Simulation summary

Calculations on GaSeI in C2/m (on the lattice of AlSeI) with r²SCAN+D3(BJ) (remark: without LO-TO splitting) yield a maximum zone-center phonon frequency (no LO-TO splitting) of 285 cm-1. With r2SCAN meta-GGA, we obtain for Cs3Rb2AuSb2 in R-3m (remark: without LO-TO splitting) a maximum zone-center phonon frequency (no LO-TO splitting) of 161 cm-1. Calculations on orthorhombic Bi4Te3O4 in Amm2 (on the lattice of Bi4Se3O4) with r2SCAN meta-GGA (remark: without LO-TO splitting) yield a maximum zone-center phonon frequency (no LO-TO splitting) of 423 cm-1. With r2SCAN meta-GGA, we obtain for In3NAs2 in P3m1 (+2% biaxial strain in the (10-10) plane) (remark: without LO-TO splitting) a maximum zone-center phonon frequency (no LO-TO splitting) of 481 cm-1. Calculations on monoclinic Cu2Au2Ag in C2/c (+1.5% biaxial strain in the (001) plane) with PET-OMat-S (machine-learned potential) (remark: without LO-TO splitting) yield a maximum zone-center phonon frequency (no LO-TO splitting) of 197 cm-1. With PET-MAD-S 1.6 (machine-learned potential), we obtain for LiCu2BiS4 in I-42m (-0.75% biaxial strain in the (001) plane) (remark: without LO-TO splitting) a maximum zone-center phonon frequency (no LO-TO splitting) of 395 cm-1. Calculations on hexagonal RbCuS in P6_3/mmc with vdW-DF2 (remark: without LO-TO splitting) yield a maximum zone-center phonon frequency (no LO-TO splitting) of 160 cm-1. Calculations on trigonal Sn2Ge7Si3 in P3m1 with DFT (PBEsol) (remark: without LO-TO splitting) yield a maximum zone-center phonon frequency (no LO-TO splitting) of 441 cm-1. With DFT (PBEsol), we obtain for orthorhombic ordered Mg0.5Zn0.5S0.75Te0.25 in Amm2 (at 1 GPa) (remark: without LO-TO splitting) a maximum zone-center phonon frequency (no LO-TO splitting) of 392 cm-1. Calculations on hexagonal SrHOCl in P6_3mc with r2SCAN meta-GGA (remark: without LO-TO splitting) yield a maximum zone-center phonon frequency (no LO-TO splitting) of 3772 cm-1. With r2SCAN meta-GGA, we obtain for Cu2MnSiSe2Te2 in Fmm2 (remark: without LO-TO splitting) a maximum zone-center phonon frequency (no LO-TO splitting) of 369 cm-1. Calculations on LaRhSi in P4/nmm (on the lattice of CaRhSi) with SevenNet-0 (machine-learned potential) (remark: without LO-TO splitting) yield a maximum zone-center phonon frequency (no LO-TO splitting) of 323 cm-1. Calculations on Li2BaSrSb2 in P-3m1 with SevenNet-l3i5 (machine-learned potential) (remark: without LO-TO splitting) yield a maximum zone-center phonon frequency (no LO-TO splitting) of 317 cm-1. Calculations on hexagonal Ti2In in P6_3/mmc with DFT-LDA (remark: without LO-TO splitting) yield a maximum zone-center phonon frequency (no LO-TO splitting) of 280 cm-1. With r²SCAN+D3(BJ), we obtain for orthorhombic CaO4Br2 in Ccce (remark: without LO-TO splitting) a maximum zone-center phonon frequency (no LO-TO splitting) of 753 cm-1. With PET-OMat-S (machine-learned potential), we obtain for Cs3AgMoWO8 in P3m1 (on the lattice of Cs3NaMoWO8) (remark: without LO-TO splitting) a maximum zone-center phonon frequency (no LO-TO splitting) of 873 cm-1. Calculations on monoclinic Cd3Zn3S2Te4 in Cm (+0.5% biaxial strain in the (001) plane) with PET-OMAD-S (machine-learned potential) (remark: without LO-TO splitting) yield a maximum zone-center phonon frequency (no LO-TO splitting) of 275 cm-1. Calculations on cubic YAg5 in F-43m with r2SCAN meta-GGA (remark: without LO-TO splitting) yield a maximum zone-center phonon frequency (no LO-TO splitting) of 253 cm-1. Calculations on triclinic Cd2Zn4SeS5 in P1 (+3% uniaxial strain along [001], other dimensions held) with r2SCAN meta-GGA (remark: without LO-TO splitting) yield a maximum zone-center phonon frequency (no LO-TO splitting) of 310 cm-1. Calculations on monoclinic BaPd2Sn2 in C2/m (+2.4% uniaxial strain along [100]) with r2SCAN meta-GGA (remark: without LO-TO splitting) yield a maximum zone-center phonon frequency (no LO-TO splitting) of 180 cm-1. With DFT (PBEsol), we obtain for Ni2SnSb in P-6m2 (remark: without LO-TO splitting) a maximum zone-center phonon frequency (no LO-TO splitting) of 273 cm-1. Calculations on rhombohedral Sr2SbI in R-3m with DFT (PBEsol) (remark: without LO-TO splitting) yield a maximum zone-center phonon frequency (no LO-TO splitting) of 136 cm-1. Calculations on RbSeO4 in P-1 with HISS (remark: without LO-TO splitting) yield a maximum zone-center phonon frequency (no LO-TO splitting) of 1052 cm-1. With EAM (force field), we obtain for tetragonal Ti4TaCo3 in P4/mmm (+0.8% uniaxial strain along [110]) (remark: without LO-TO splitting) a maximum zone-center phonon frequency (no LO-TO splitting) of 268 cm-1.